{"compound": "Ba2LaNbS6", "space_group": "C2/m", "method": "SevenNet-l3i5 (machine-learned potential)", "enthalpy of formation [eV per atom]": -1.70}
{"compound": "monoclinic Ag2AuSn", "space_group": "Pm", "method": "GGA-PBE", "enthalpy of formation [eV per atom]": -0.06}
{"compound": "IrTe2", "space_group": "P-3m1", "method": "PET-OMat-S (machine-learned potential)", "remark": "doubtful: it includes the strain energy of another functional's geometry", "enthalpy of formation [eV per atom]": -0.25}
{"compound": "AsFeO2S", "space_group": "Pmm2", "method": "rev-vdW-DF2", "enthalpy of formation [eV per atom]": -0.53}